crystal & space group & theory & ionization potential [eV] \\
\hline
MgAl2SiN4(110) surface & Pmn21 & r²SCAN & 5.06 \\